First-principles data

Task: estimate the HISS result for substitutional Ge on the Mg site (Ge_Mg) in magnesia (net magnetization 0 μB (q = +2), 1 μB (q = +1)) (remark: one charge is never the lowest (negative U)).
Answer: generalized coordinate change ΔQ, charge states +2/+1 1.98 amu^½ Å and maximum atomic displacement between charge states +2 and +1 0.22 Å

Q: What does HSE06 give for interstitial H near the interface of amorphous Al2O3 on amorphous Si3N4 (2.3 Å into the amorphous Si3N4 from interface 2, bonded to 1 N at charge +1, bonded to 1 Si at charge -1) (remark: one site in one model; this method missed its lab check; includes rebonding)?
A: The offset ΔQ of the potential energy minima in the configuration coordinate diagram, +1/-1 is 12.0 amu^½ Å.

Task: estimate the DD-r2SCAN result for a H–P defect pair (H_i–P_C) in 4H-silicon carbide (P6_3mc, #186) (hexagonal C site, spin moment 0 μB in charge state +2 and 1 μB in charge state +1, metastable in charge state +2) (remark: one charge is never the lowest (negative U); the pair isn't bound at some charges).
Answer: generalized coordinate change ΔQ, charge states +2/+1 2.26 amu^½ Å and maximum atomic displacement between charge states +2 and +1 1.38 Å

Task: estimate the r2SCAN result for a Si–As defect pair (Si_i–As_Si) in silicon (net magnetization 0 μB (q = +1), 1 μB (q = 0)) (remark: it has rearranged away from the named sites).
Answer: generalized coordinate change ΔQ, charge states +1/0 6.90 amu^½ Å and maximum atomic displacement between charge states +1 and 0 0.66 Å

Q: What does r2SCAN give for substitutional N on the O site (N_O) in cubic scandium(III) oxide (net magnetization 0 μB (q = +1), 1 μB (q = 0))?
A: The generalized coordinate change ΔQ, charge states +1/0 is 4.17 amu^½ Å and the maximum atomic displacement between charge states +1 and 0 is 0.70 Å.

Task: estimate the r2SCAN result for substitutional P on the Al site (P_Al) in aluminum nitride (net magnetization 0 μB (q = +2), 1 μB (q = +1)) (remark: one charge is never the lowest (negative U)).
Answer: generalized coordinate change ΔQ, charge states +2/+1 1.95 amu^½ Å and maximum atomic displacement between charge states +2 and +1 0.25 Å

Task: estimate the HSE06 result for Ga on Zn's site next to a vacancy of O in wurtzite ZnO (P63mc) (net spin 1 μB at charge +2 and 0 μB at charge +1) (remark: one charge is never the lowest (negative U); the pair isn't bound at some charges).
Answer: generalized coordinate change ΔQ, charge states +2/+1 5.75 amu^½ Å and maximum atomic displacement between charge states +2 and +1 0.40 Å

Q: What does HSE06 give for substitutional Ta on the Ga site (Ta_Ga) in gallium(III) phosphide (net magnetization 1 μB (q = +1), 2 μB (q = 0))?
A: The generalized coordinate change ΔQ, charge states +1/0 is 1.12 amu^½ Å and the maximum atomic displacement between charge states +1 and 0 is 0.03 Å.

Task: estimate the HSE06 result for substitutional N on the O site (N_O) in HZO (Pc, #7) (O site, CN = 2 Hf + 2 Zr, ⟨d⟩ = 2.19 Å, M = 0 μB (q = +7) and 1 μB (q = +6), metastable geometry for q = +6) (remark: it has rearranged away from the named sites; one charge is never the lowest (negative U); an unsure charge correction; a lower structure may be missing).
Answer: generalized coordinate change ΔQ, charge states +7/+6 2.53 amu^½ Å and maximum atomic displacement between charge states +7 and +6 0.25 Å

Task: estimate the HSE06 result for a vacancy–C defect pair (Vac_N–C_N) in β-silicon nitride (3-fold Si-coordinated N site (mean distance 1.73 Å) and 3-fold Si-coordinated N site (mean distance 1.74 Å), total magnetic moment 1 μB for q = +1 and 0 μB for q = 0, metastable configuration for q = +1) (remark: one charge is never the lowest (negative U)).
Answer: generalized coordinate change ΔQ, charge states +1/0 3.85 amu^½ Å and maximum atomic displacement between charge states +1 and 0 0.61 Å

Task: estimate the HSE06 result for substitutional Ag on the Ga site (Ag_Ga) in CuAu-type GaInAs2 (net magnetization 0 μB (q = 0), 1 μB (q = -1)) (remark: the spin is unsure).
Answer: generalized coordinate change ΔQ, charge states 0/-1 1.48 amu^½ Å and maximum atomic displacement between charge states 0 and -1 0.04 Å

Q: What does DD-r2SCAN give for substitutional vanadium on the Zr site in monoclinic zirconium oxide (P2_1/c, #14) (net magnetization 0 μB (q = +1), 1 μB (q = 0))?
A: The generalized coordinate change ΔQ, charge states +1/0 is 2.51 amu^½ Å and the maximum atomic displacement between charge states +1 and 0 is 0.32 Å.

Q: What does HSE06 give for interstitial O near the interface of amorphous HfO2 on amorphous InGaZnO4 (1.1 Å into the amorphous HfO2 from interface 2, bonded to 1 Hf + 1 O + 1 Zn at charge +2, bonded to 3 Hf at charge -2) (remark: one site in one model; its depth differs with its charge; this method missed its lab check; includes rebonding)?
A: The offset ΔQ of the potential energy minima in the configuration coordinate diagram, +2/0 is 20.4 amu^½ Å.

Q: What does DD-r2SCAN give for substitutional Cr on the Ge site (Cr_Ge) in rutile germanium oxide (P4_2/mnm, #136) (net magnetization 1 μB (q = +1), 2 μB (q = 0))?
A: The generalized coordinate change ΔQ, charge states +1/0 is 0.94 amu^½ Å and the maximum atomic displacement between charge states +1 and 0 is 0.06 Å.

Task: estimate the r2SCAN result for substitutional Mo on the Cd site (Mo_Cd) in cadmium telluride (net magnetization 3 μB (q = +1), 4 μB (q = 0)).
Answer: generalized coordinate change ΔQ, charge states +1/0 6.11 amu^½ Å and maximum atomic displacement between charge states +1 and 0 0.23 Å

Task: estimate the HSE06 result for a vacancy–Ga defect pair (Vac_As–Ga_As) in gallium(III) arsenide (overall spin moment 0 μB when the defect charge is +1, 1 μB when it is 0, metastable arrangement when it is 0).
Answer: generalized coordinate change ΔQ, charge states +1/0 6.66 amu^½ Å and maximum atomic displacement between charge states +1 and 0 0.56 Å

Q: What does HSE06 give for Nb on Hf's site next to Si on Hf's site in monoclinic HfO2 (P21/c) (net spin 1 μB at charge +2 and 0 μB at charge +1) (remark: the same atoms are lower as another defect)?
A: The generalized coordinate change ΔQ, charge states +2/+1 is 3.25 amu^½ Å and the maximum atomic displacement between charge states +2 and +1 is 0.26 Å.

Q: What does DD-r2SCAN give for a vacancy–P defect pair (Vac_N–P_N) in gallium(III) nitride (net magnetization 0 μB (q = +3), 1 μB (q = +2)) (remark: one charge is never the lowest (negative U))?
A: The generalized coordinate change ΔQ, charge states +3/+2 is 4.04 amu^½ Å and the maximum atomic displacement between charge states +3 and +2 is 0.28 Å.

Task: estimate the DD-r2SCAN result for substitutional Mn on the Ti site (Mn_Ti) in tetragonal strontium titanium oxide (net magnetization 4 μB (q = -1), 5 μB (q = -2)) (remark: depends on the cell's size; may include a distortion of the host itself).
Answer: generalized coordinate change ΔQ, charge states -1/-2 2.84 amu^½ Å and maximum atomic displacement between charge states -1 and -2 0.23 Å

Task: estimate the HISS result for C on Si's site next to interstitial H in zinc-blende SiGe (F-43m) (an ordered alloy, net spin 1 μB at charge 0 and 0 μB at charge -1, in a metastable form at charge -1) (remark: the same atoms are lower as another defect).
Answer: generalized coordinate change ΔQ, charge states 0/-1 2.64 amu^½ Å and maximum atomic displacement between charge states 0 and -1 0.24 Å

Task: estimate the HSE06 result for hydrogen interstitial near the heterointerface of an amorphous HfO2 film on amorphous Al2O3 (distance to interface 1 = 1.1 Å, in a-Al2O3, CN(O) = 1 at q = +1, CN(Al) = 1 and CN(Hf) = 1 at q = -1) (remark: one site in one model; its depth differs with its charge; this method missed its lab check; includes rebonding).
Answer: offset ΔQ of the potential energy minima in the configuration coordinate diagram, +1/-1 19.6 amu^½ Å

Task: estimate the r2SCAN result for Re on Ti's site in rutile TiO2 (P42/mnm) (net spin 2 μB at charge +1 and 3 μB at charge 0, in a metastable form at charge +1) (remark: depends on the cell's size).
Answer: generalized coordinate change ΔQ, charge states +1/0 1.47 amu^½ Å and maximum atomic displacement between charge states +1 and 0 0.07 Å

Task: estimate the r2SCAN result for C on O's site next to interstitial Li in alpha-quartz SiO2 (P3221) (net spin 1 μB at charge +2 and 2 μB at charge +1, in a metastable form at charge +2) (remark: one charge is never the lowest (negative U); it has rearranged away from the named sites; the pair isn't bound at some charges).
Answer: generalized coordinate change ΔQ, charge states +2/+1 5.83 amu^½ Å and maximum atomic displacement between charge states +2 and +1 1.74 Å

Task: estimate the HSE06 result for a vacancy–Al defect pair (Vac_Zn–Al_Ga) in IGZO (P2/m, #10) (ordered cations, spin moment of 1 μB in the -1 charge state and 0 μB in the -2 charge state) (remark: one charge is never the lowest (negative U)).
Answer: generalized coordinate change ΔQ, charge states -1/-2 3.80 amu^½ Å and maximum atomic displacement between charge states -1 and -2 0.26 Å